DFT results

β-Si3N4 (0001) surface without adsorbates, Cl atom (bonded to Si of the surface) of reacted SiHCl3 (split into Cl2HSi (on N and Si) and Cl (on Si)), θ = 0.67 nm⁻² by r2SCAN on r2SCAN+rVV10 geometries (remark: the surface is metastable, as it has a lower form; other products may be lower) → initial-state Bader charge of Cl (no core hole) -0.74 e, Bader charge of Cl with the core hole (hole charge included) 0.01 e, screening electrons gained by the adsorbate with the core hole (Bader count, which overstates charge transfer) 0.21